Within r2SCAN+rVV10, rhombohedral Ni<sub>2</sub>NaAs<sub>2</sub> (space group #148) is found to have a largest principal value of ω<sub>p</sub> of 5.37 eV and a ratio of the largest to the intermediate principal plasma frequency of 6.5.
Within r2SCAN+rVV10, Cs2Mo3As3 (space group P-6m2) is found to have a largest principal value of ω<sub>p</sub> of 2.47 eV and a ratio of the largest to the intermediate principal plasma frequency of 4.1.